Simulation summary

[MACE-MPA-0 (machine-learned potential)] Ca2SnO4 (Pbam), (100) surface, 11.5 Å film: surface energy per unit area = 1.52 J/m2
[MACE-MPA-0 (machine-learned potential)] GaHf4N2Sn (P-6m2), neutral antisite Hf on the Ga sublattice, 32-site supercell, all Δμ = 0 relative to the elemental phases: E_form = 1.24 eV